Simulation summary

AsNSr3 [Pm-3m, no. 221] by PBEsol, harmonic → lowest zone-centre optic phonon wavenumber calculated with PBEsol (negative when imaginary) 56 cm-1, highest zone-centre vibrational frequency in PBEsol neglecting LO–TO splitting 264 cm-1, min ω_ph(q) over cell-doubling q (PBEsol, < 0 if imaginary) -48 cm-1, most negative phonon frequency (PBEsol, 0 if no imaginary modes) -48 cm-1, ω_max (PBEsol phonons) 439 cm-1